{"formula": "rutile magnesium fluoride", "case": "Pb substitutional on Mg", "xc": "r2SCAN", "distance from the Pb atom to its nearest neighbour, F (charge +2) [Å]": 2.05, "displacement of the Pb atom from the lattice site (charge +2) [Å]": 0.01, "distance from the Pb atom to its nearest neighbour, F (charge 0) [Å]": 2.29, "displacement of the Pb atom from the lattice site (charge 0) [Å]": 0.23, "distance from the Pb atom to its nearest neighbour, F (charge -1) [Å]": 2.32, "displacement of the Pb atom from the lattice site (charge -1) [Å]": 0.09}